Task: estimate the harmonic transition-state theory on optB88-vdW//rev-vdW-DF2 result for the reaction Ni(dmap)2* → Ni(dmap)* + dmap* on Al-terminated Ni2Al3(10-11) (dmap: 1-dimethylamino-2-propoxide) (remark: the same calculation in rev-vdW-DF2 missed its lab check on barriers).
Answer: 200 °C forward rate constant, log10(k/s⁻¹) 10.1, 300 °C forward rate constant, log10(k/s⁻¹) 10.6, 400 °C forward rate constant, log10(k/s⁻¹) 11.0, log10 of the reverse rate constant in s⁻¹ at 300 °C, per site at unit coverages 2.0 and log10 of the reaction probability per incident gas molecule at 300 °C 0.0